Computed values

[TPSS] IrPdSi (space group #129): density of states N(E) averaged over approximately E_F ± 0.2 eV = 0.689 states/eV per atom
[DFT-PBEsol] MnIn2 (space group #123): density of states N(E) averaged over approximately E_F ± 0.2 eV = 0.600 states/eV per atom, mean magnitude of the group velocity on the Fermi surface = 4.640 10⁵ m/s, spin polarization ratio near the Fermi energy = -21.63 %, isotropic shear modulus μ (Hill approximation) = 47.82 GPa, Young's modulus E in the Hill approximation = 119.4 GPa, c11 = 156.9 GPa
[DFT-PBEsol] Ru3PtAl4 (space group #166): density of states N(E) averaged over approximately E_F ± 0.2 eV = 0.397 states/eV per atom
[DFT-PBEsol] Ni5GaP (space group P4/mmm): density of states N(E) averaged over approximately E_F ± 0.2 eV = 0.182 states/eV per atom
[DFT-PBEsol] L12 TaCo3, +1.5% strain applied along the [111] axis: density of states N(E) averaged over approximately E_F ± 0.2 eV = 1.012 states/eV per atom, mean magnitude of the group velocity on the Fermi surface = 2.484 10⁵ m/s, energy difference ΔE with respect to the unstrained lattice = 3.620 meV/atom, axial stress under uniaxial loading (tensile positive) = 6.710 GPa
[WC] TiHfIn (space group #129): density of states N(E) averaged over approximately E_F ± 0.2 eV = 1.017 states/eV per atom
[DFT (r2SCAN)] V6WFe (space group Amm2): density of states N(E) averaged over approximately E_F ± 0.2 eV = 1.066 states/eV per atom
[r2SCAN+SOC] Fe4Co3Mn (space group #47): density of states N(E) averaged over approximately E_F ± 0.2 eV = 0.838 states/eV per atom, maximum site-projected spin moment = 3.179 μ_B, largest magnitude of the atomic orbital moment μ_L = 0.079 μ_B
[PBEsol+SOC] CoPt2Ni (space group P4/mmm): density of states N(E) averaged over approximately E_F ± 0.2 eV = 1.230 states/eV per atom, maximum site-projected spin moment = 1.828 μ_B, largest magnitude of the atomic orbital moment μ_L = 0.066 μ_B
[DFT (LDA)] Ni2Cu (space group #164): density of states N(E) averaged over approximately E_F ± 0.2 eV = 1.331 states/eV per atom, mean magnitude of the group velocity on the Fermi surface = 2.494 10⁵ m/s, spin polarization ratio near the Fermi energy = -64.01 %, maximum site-projected spin moment = 0.437 μ_B, spin-orbit-induced magnetic anisotropy energy (positive for an easy axis) = -0.066 meV/atom, K_MCA (> 0 for an easy axis) = -1.030 MJ/m³
[r2SCAN+SOC] Fe3Co4Ga (space group #123): density of states N(E) averaged over approximately E_F ± 0.2 eV = 0.192 states/eV per atom, maximum site-projected spin moment = 3.008 μ_B, largest magnitude of the atomic orbital moment μ_L = 0.050 μ_B
[DFT (r2SCAN)] V2InC (space group #194): density of states N(E) averaged over approximately E_F ± 0.2 eV = 0.635 states/eV per atom
[DFT (LDA)] La2Ni2Au3 (space group #12): density of states N(E) averaged over approximately E_F ± 0.2 eV = 0.515 states/eV per atom
[DFT (r2SCAN)] A15 Cr3Ir (remark: doubtful: the average over energy may be far from the value at the Fermi level itself, and can even change the other way): density of states N(E) averaged over approximately E_F ± 0.2 eV = 1.341 states/eV per atom
[v2-sregTM] GaAlNBi (space group #31), biaxial ε_∥ = +2.4%, (010) plane: density of states N(E) averaged over approximately E_F ± 0.2 eV = 0.311 states/eV per atom
[optB88-vdW] LaZnSn2 (space group #11): density of states N(E) averaged over approximately E_F ± 0.2 eV = 0.424 states/eV per atom